Computed values

In3BP3As [Amm2]; PET-OMat-S (machine-learned potential); mean atomic volume 23.0 A^3/atom
Y2NbCu6 [P6/mmm, No. 191]; r2SCAN; mean atomic volume 16.0 A^3/atom
ordered AlAs0.8Sb0.2 [I-4, No. 82], +0.75% uniaxial strain along [001]; HSE06; mean atomic volume 24.1 A^3/atom
Mg4La4Li3CdIn4 [P-43m, No. 215]; r2SCAN+SOC; mean atomic volume 25.5 A^3/atom